Computed values

When the N interstitial in BiNbO4 (#2) is calculated with r2SCAN, against HSE06's band edges, the donor ionisation energy (EC − ED) is 2.23 eV, the acceptor ionisation energy (EA − EV) is 1.82 eV and the distance of the deepest charge transition level from the closer band edge is 1.82 eV. We ran DFT (r2SCAN) on the (110) surface of Fe3Co2 (I4/mmm) and found that its work function φ is 4.89 eV. When a (110) slab of Fe7Ni (#229) is calculated with DFT (r2SCAN), the surface energy σ is 2.49 J m-2. When Zr6ZnIn5 (#65) is calculated with DFT (r2SCAN), the total magnetic moment per atom is 0.00 μB/atom. When a (111) slab of double perovskite La2MgPtO6 is calculated with DFT (r2SCAN), the E_vac − E_VBM is 5.58 eV. When the (01-12) surface of NiSc8Al7F48 (R-3) is calculated with DFT (r2SCAN), the surface energy σ is 0.78 J m-2. When Cu2Ga2Te3Se (#5) is calculated with hybrid DFT (HSE06), the calculated Eg (direct) is 1.32 eV and the calculated electronic band gap Eg with SOC included is 1.13 eV. When the Li interstitial in Lu2Hf2O7 (#12) is calculated with the study of a defect (r2SCAN, against HSE06's band edges, with one trapped carrier's self-interaction removed), the energy of formation of the defect with the Fermi energy at the gap centre, in the growth limit that favours it is -1.28 eV and the interstitial incorporation energy of lithium from its elemental phase, with the Fermi level at the centre of the band gap is -1.76 eV. When Sr3Ga3Ge2TaO14 (#150) is calculated with evGW0 from r2SCAN, the lowest direct quasiparticle bandgap at the evGW₀ level is 6.53 eV. When Ca12PtV7O32 (#1) is calculated with DFT (r2SCAN), the E_form is -2.91 eV atom⁻¹. When Ca2Nb5O9 (P4/mmm) is calculated with DFT (r2SCAN), the total magnetic moment per atom is 0.00 μB/atom. We ran DD-r2SCANH with spin-orbit coupling on BaSrGaTaO6 (#216) and found that its bandgap difference (lowest direct − fundamental, DD-r2SCANH) is 0.00 eV. We ran r2SCAN+rVV10 on Ba3InAs3 (#64) and found that its E_form is -1.21 eV atom⁻¹. When Ba3ZnO4 (#62) is calculated with r2SCAN+rVV10, the volume per atom is 17.5 Å^3/atom. We ran DFT (r2SCAN) on a (20-25) slab of hP12-WB2 (#194) and found that its surface energy σ is 2.50 J m-2. We ran DFT (r2SCAN) on a (10-11) slab of BiCo2O6 (#162) and found that its surface energy σ is 0.88 J m-2.